compound & theory & Si-Br distance in the transition state (breaking bond) [Å] & magnitude of the transition state's imaginary frequency (rigid slab) [cm-1] & net Bader charge on the adsorbate in the transition state [e] & zero-point correction to the forward barrier [eV] \\
\hline
the reaction SiBrCl2* → SiCl2* + Br* on Sc/Si-terminated ScSi(010) (axes c < a < b) & rev-vdW-DF2 & 3.90 & 38 & -1.30 & 0.00 \\